{"compound": "BaCoO8Se2", "space_group": "R-3", "method": "r2SCAN+U and HSE06", "clamped-ion dielectric permittivity ε(∞)": 3.09, "ionic permittivity": 5.29, "optical index n": 1.76, "birefringence δ": 0.050, "electronic zero-frequency reflectivity R(0)": 0.076, "α_e [Å³ per formula unit]": 16.2}
{"compound": "MnO12P4", "space_group": "P2_1", "method": "r2SCAN+U and HSE06", "clamped-ion dielectric permittivity ε(∞)": 2.78, "ionic permittivity": 2.89, "optical index n": 1.67, "birefringence δ": 0.136, "electronic zero-frequency reflectivity R(0)": 0.063, "α_e [Å³ per formula unit]": 21.0}
{"compound": "Pb2YSbO6", "space_group": "C2/c", "method": "r2SCAN", "clamped-ion dielectric permittivity ε(∞)": 5.12, "ionic permittivity": 37.7, "optical index n": 2.26, "birefringence δ": 0.019, "electronic zero-frequency reflectivity R(0)": 0.150, "α_e [Å³ per formula unit]": 20.0}
{"compound": "1212-type Cu2O7Sr2TlY", "method": "HSE06", "clamped-ion dielectric permittivity ε(∞)": 4.98, "optical index n": 2.23, "birefringence δ": 0.001, "electronic zero-frequency reflectivity R(0)": 0.145, "α_e [Å³ per formula unit]": 23.5}
{"compound": "Ba3CaTa2O9", "space_group": "P-3m1", "method": "HSE06", "clamped-ion dielectric permittivity ε(∞)": 4.00, "optical index n": 2.00, "birefringence δ": 0.029, "electronic zero-frequency reflectivity R(0)": 0.111, "α_e [Å³ per formula unit]": 26.4}
{"compound": "Bi4La2O9", "space_group": "C2", "method": "HSE06", "clamped-ion dielectric permittivity ε(∞)": 5.16, "optical index n": 2.27, "birefringence δ": 0.076, "electronic zero-frequency reflectivity R(0)": 0.151, "α_e [Å³ per formula unit]": 35.1}
{"compound": "Te3Th", "space_group": "P2_1/m", "method": "HSE06", "clamped-ion dielectric permittivity ε(∞)": 9.09, "optical index n": 3.02, "birefringence δ": 0.964, "electronic zero-frequency reflectivity R(0)": 0.252, "α_e [Å³ per formula unit]": 24.9}
{"compound": "Ba5S6Sn", "space_group": "C2/m", "method": "r2SCAN and r2SCAN+rVV10", "remark": "has imaginary modes", "clamped-ion dielectric permittivity ε(∞)": 5.29, "optical index n": 2.30, "birefringence δ": 0.007, "electronic zero-frequency reflectivity R(0)": 0.155, "α_e [Å³ per formula unit]": 52.7, "ω_LO,max [1/cm]": 260}
{"compound": "Hf2Mg3N6Zr", "space_group": "C2/m", "method": "r2SCAN", "clamped-ion dielectric permittivity ε(∞)": 7.35, "ionic permittivity": 37.9, "optical index n": 2.71, "birefringence δ": 0.396, "electronic zero-frequency reflectivity R(0)": 0.213, "α_e [Å³ per formula unit]": 22.0}
{"compound": "CsCrV2O7", "space_group": "P2/c", "method": "r2SCAN+U and HSE06", "clamped-ion dielectric permittivity ε(∞)": 4.12, "ionic permittivity": 8.78, "optical index n": 2.03, "birefringence δ": 0.243, "electronic zero-frequency reflectivity R(0)": 0.116, "α_e [Å³ per formula unit]": 17.9}
{"compound": "MgInAlTe4", "space_group": "I-4", "method": "r2SCAN and r2SCAN+rVV10", "clamped-ion dielectric permittivity ε(∞)": 7.07, "ionic permittivity": 2.47, "optical index n": 2.66, "birefringence δ": 0.019, "electronic zero-frequency reflectivity R(0)": 0.206, "α_e [Å³ per formula unit]": 37.5}
{"compound": "CoH10N4O8S2", "space_group": "P-1", "method": "HSE06", "clamped-ion dielectric permittivity ε(∞)": 2.58, "optical index n": 1.60, "birefringence δ": 0.031, "electronic zero-frequency reflectivity R(0)": 0.054, "α_e [Å³ per formula unit]": 17.2}